First-principles data

formula	symmetry	case	theory	WF [eV]
SrCaAu2Zn2	P-3m1	(11-20) surface, 11.3 Å film	hybrid DFT (HSE06)	3.30